According to r2SCAN molecular dynamics, the recoil ejection of AlF from the surface of pristine Al(110) after an uptake of 8.9 F atoms nm⁻² (kick along the outward normal to the group AlF as a whole, which has 4 Al-F and 1 Al-Al bonds to the surface and whose Al lies 1.43 Å below the highest atom, 0.90 nm² cell at 0 K, one trajectory after a recoil of 11.63 eV) has a largest displacement in the slab (as the AlF comes clear) of 5.55 Å.
At the r2SCAN molecular dynamics level, the recoil ejection of H2O from the surface of HF-modified (4.1 nm⁻²) reconstructed a-SiO2 surface with OH (one trajectory at 0 K in a 1.45 nm² cell, H2O (no covalent bonds to the surface, H highest) recoiling as a whole along the outward normal with 1.048 eV) (remark: may be off, as the trajectory didn't conserve energy well; a learned potential made the glass) shows a largest displacement in the slab (as the H2O comes clear) of 1.40 Å.
According to r2SCAN molecular dynamics, the recoil ejection of GeCl from the surface of Si0.5Ge0.5(100)-(2×1), with one H on each dimer atom, then modified (H replaced by Cl: 4.9 per nm²) (kick along the outward normal to the group GeCl as a whole, which has 2 Ge-Ge and 1 Ge-Si bonds to the surface and whose Ge lies 2.06 Å below the highest atom, 1.22 nm² cell at 0 K, one trajectory after a recoil of 7.038 eV) has a largest displacement in the slab (as the GeCl comes clear) of 1.22 Å.
According to r2SCAN molecular dynamics, the recoil ejection of SiBr from the surface of (100) face of silicon, 2×1 reconstructed and covered with one hydrogen per dimer atom, after 5.1 hydrogen atoms per square nanometer are swapped for bromine (17.54 eV of recoil energy imparted along the outward normal to the entire SiBr moiety, attached via 3 Si–Si bonds with its Si lying 2.08 Å beneath the topmost atom, 1.18 nm² simulation cell, 0 K, single run) has a largest displacement in the slab (as the SiBr comes clear) of 0.49 Å.